Simulation summary

r²SCAN run on Zr4SnC2Se (P-6m2) finished: bulk modulus = 144 GPa
PET-OMat-S (machine-learned potential) run on Rb4KNaLi2Te4 (I-42m) finished: bulk modulus = 15 GPa
MACE-MPA-0 (machine-learned potential) run on BaPd2Te4 (P21/m) finished: bulk modulus = 23 GPa
GGA-PBEsol run on hexagonal CaZnOTe (#186) finished: bulk modulus = 55 GPa
MACE-MPA-0 (machine-learned potential) run on orthorhombic La2Fe2Ag (#65) finished: bulk modulus = 47 GPa
GGA-PBEsol run on tetragonal LuFeSi (#129) finished: bulk modulus = 117 GPa
r²SCAN run on trigonal AlInN2 (#156) finished: bulk modulus = 169 GPa
MACE-MPA-0 (machine-learned potential) run on trigonal Ca2In6Cd (#164) finished: bulk modulus = 37 GPa
Stillinger-Weber (force field) run on rhombohedral Cd4Zn3S6Se (#160) finished: bulk modulus = 74 GPa
PET-MAD-S 1.6 (machine-learned potential) run on rhombohedral TaMo2N3 (#155) finished: bulk modulus = 236 GPa
r²SCAN run on tetragonal W4MoGe3 (#140) finished: bulk modulus = 253 GPa
GGA-PBEsol run on tetragonal Cs2SCl4Br2 (#139) finished: bulk modulus = 12 GPa